DFT results

Nb$_2$TiVSe$_8$ (C2/m, monoclinic) by r²SCAN → net magnetic moment μ 0.22 μ_B/atom
NiFe (C2/m) by PBE → net magnetic moment μ 1.63 μ_B/atom [measured: Fe0.5Ni0.5 (alloy, Fm-3m): saturation moment per atom = 1.56 μB (single crystal, 300 K, disordered, volume magnetization)]